Within r²SCAN, an In atom (bonded to 6 O; 3.65 Å from the defect) at an O vacancy (charge 0; the missing O was bonded to 2 In and 1 Ga; nearest metals In at 1.7 Å, In at 2.1 Å, Ga at 2.4 Å, Ga at 3.1 Å and Ga at 3.4 Å) in a-InGaZnO$_4$ obtained at a quenching rate of 270 K ps⁻¹ (remark: not checked against measurements; a learned potential made the glass; the structure isn't a minimum in HSE06; with the core hole its sign may differ) is found to have an initial-state In 1s binding-energy shift (relative to its element's mean in the defect-free film) of 0.49 eV and an initial-state In 1s binding-energy shift (relative to the same atom without the defect) of 0.16 eV.